Calculated properties

A Zn atom (bonded to 4 O; 3.96 Å from the defect) at an O vacancy (charge 0; the missing O was bonded to 1 Ga and 2 Zn; nearest metals Ga at 1.5 Å, Zn at 1.6 Å, Zn at 2.6 Å, Ga at 2.9 Å and Zn at 3.7 Å) in amorphous In-Ga-Zn-O (In:Ga:Zn = 1:3:6) was studied in HSE06 on r²SCAN geometries (remark: such values missed their lab check; a learned potential made the glass; includes a lasting rearrangement of the glass), where its electric quadrupole interaction constant C_Q(⁶⁷Zn) equals -13.5 MHz. The Au interstitial (Au_i) in elemental silicon-I (net charge 0, spin state S = 1/2, defect symmetry ~Td) was studied in DD-PBE0 on HSE06 geometries (remark: this charge is never the stable one; probably depends on the cell's size), where its total net spin on gold atoms equals 0.12 electrons and its total net spin on silicon atoms equals 0.88 electrons. loss of neutral CO from PtCl2(CO)2⁻ to form PtCl2(CO)⁻ in the gas phase was studied in ωB97M-V//ωB97X-D3(BJ) (remark: not checked against measurements), where its dissociation energy at 0 K equals 0.33 eV. gadolinium- and silicon-doped Pca2_1 ZrO2 with the two dopants on 6.25% and 3.12% of the cation sites respectively and 1.56% of the O sites vacant for charge compensation (no applied stress, one quasirandom Zr29Gd2SiO63 supercell, single-domain homogeneous reversal, Pbcm-mediated, O crossing from one side of the cation planes to the other) was studied in GGA-PBEsol (remark: not checked against measurements), where its ferroelectric switching energy barrier equals 120.8 meV per formula unit, its energy of the polarization-reversed state with respect to the starting state, for a fixed dopant arrangement equals 10.3 meV per formula unit and its spontaneous polarisation along c, taken as half the switched charge equals 71.1 μC cm⁻². Within r2SCAN meta-GGA, the fcc Cu(111) / D019 Al3Y(0001) junction (layers listed bottom to top, 19:3 commensurate supercell, up to 0.5% strain, close-packed directions misaligned by 7° between successive crystals) (remark: an idealized interface) is found to have an interface plane spacing, Cu (lower) / Al3Y (upper) of 2.21 Å, a minimum Cu–Al distance across the lower Cu/upper Al3Y interface of 2.42 Å and a minimum Cu–Y distance across the lower Cu/upper Al3Y interface of 2.71 Å. A C atom (in C4H12NSi; bonded to 3 H and N; one of 2 alike) of the adsorbed product of the step N-H* + SiMe2(NMe2)2 → N-SiMe2(NMe2)* + HNMe2 on (0001) face of beta-Si3N4 bearing 6.0 NH2 and 6.0 NH species per square nanometre (0.67 nm⁻² coverage) was studied in HSE06 ΔSCF on r²SCAN+rVV10 geometries (remark: not checked against measurements; the product may have lower forms), where its C 1s core-electron binding energy shift (ΔCEBE) from C with 3 H and one N as bonded neighbors in an isolated Me2Si(NMe2)2 molecule equals -1.00 eV. the gas-phase dissociative ionization e⁻ + CF3CH=CF2 → CF2CHCF2⁺ + F + 2 e⁻ (parent molecule: 1,1,3,3,3-pentafluoropropene) was studied in ωB97M-V//ωB97X-D3(BJ), where its minimum energy thermochemically required for the reaction at 0 K equals 12.39 eV. Within r2SCAN meta-GGA, a Ga atom (bonded to 4 O; to 5 O without the defect; 2.05 Å from the defect) at an O vacancy (charge +2; the missing O was bonded to 2 In, 1 Ga and 1 Zn; nearest metals Ga at 2.0 Å, In at 2.1 Å, In at 2.5 Å, Zn at 2.6 Å and Zn at 3.2 Å) in amorphous In-Ga-Zn-O (In:Ga:Zn = 4:2:3) (remark: such values missed their lab check; a learned potential made the glass) is found to have a C_Q (e²qQ/h) of ⁷¹Ga of 15.5 MHz and an asymmetry parameter η of the electric field gradient tensor of 0.58. the gas-phase dissociation HfCl(NMe2)3 → HfCl(NMe2)2 + NMe2 was studied in ωB97M-V//ωB97X-D3(BJ) (remark: not checked against measurements), where its bond dissociation energy D_0 equals 4.23 eV. Within HSE06 ΔSCF on r²SCAN+rVV10 geometries, a Si atom (bonded to 2 H and N, and to O of the surface) of intact adsorbed SiH3(NiPr2) on bare amorphous InGaZnO4 (coverage 0.86 per nm²) (remark: not checked against measurements; one small patch, and a learned potential made the glass; partly dissociated, with a bond stretched by over 18%; at best metastable, as a reacted form is lower; a bond of the surface opens) is found to have a Si 2p3/2 XPS chemical shift vs. the Si atom bonded to 3 H and N in the free SiH3(NiPr2) molecule of 0.94 eV. A Ni dopant on a W site (NiW) in tungsten silicide (WSi2) (#139) (rich limits from the elemental reference phases or the onset of spontaneous vacancy formation, neglecting secondary compound phases) was studied in PBEsol on r²SCAN geometries (remark: not checked against measurements; may not be converged with the cell's size), where its E_sol(Ni), W-rich, μ_Ni = E_bulk(Ni) equals 1.74 eV and its E_sol(Ni), Si-rich, μ_Ni = E_bulk(Ni) equals 0.40 eV. gaseous NiOCl⁺ (singlet, rearranged, cation of: chlorooxonickel) was studied in ωB97X-D3(BJ) (remark: lacks the spin-orbit correction), where its harmonic vibrational frequency of mode 1 of 3 (ascending order) equals 130 cm-1, its harmonic vibrational frequency of mode 2 of 3 (ascending order) equals 240 cm-1 and its harmonic vibrational frequency of mode 3 of 3 (ascending order) equals 921 cm-1.